Computed values

K3H2F (P-3m1); GGA-PBEsol; volume: 20.6 Å³ per atom
AgInSn (F-43m); r2SCAN-L; volume: 25.3 Å³ per atom
Na3AgAu2C6 (C2/m); MS-PBEl; volume: 19.3 Å³ per atom
VCr2Pt8 (Immm); r²SCAN; volume: 15.4 Å³ per atom